1. Bi1 Co1 O3 in P4mm, tetragonal, 6 GPa: DFT-PBEsol (remark: doubtful) density of states within about 0.2 eV of the Fermi level 0.505 states/eV per atom